formula, experiment, functional, calculated minimum direct band gap [eV]
A-type Y₂O₃, Y2O3 (Ia-3): band gap = 5.6 eV (approximate value), DFT (r2SCAN), 5.20